Simulation summary

(1 1 1) PrTeCl surface (P4/nmm, tetragonal), top layer Pr, then Te, from the bulk band edges; HSE06 (remark: 4f levels left out); ionization potential (IP): 4.70 eV
wurtzite GaN (P63mc), C on Ga's site next to Si on Ga's site; HSE06 (remark: shallow levels aren't counted); highest charge state in which the defect is stable: 2 e; lower limit of the stable charge-state range: 1 e